DFT results

crystal; case; method; remark; result
gaseous CoMe2; name: dimethylcobalt; B2GP-PLYP-D3(BJ)//ωB97X-D3(BJ); "not checked against measurements; spin-contaminated; an electronic state is unsure"; vertical electron affinity (VEA) 0.46 eV
electron-impact dissociative attachment of AlHFCl gas forming AlHF and Cl⁻; -; ωB97M-V//ωB97X-D3(BJ); not checked against measurements; thermochemical onset at 0 K 1.57 eV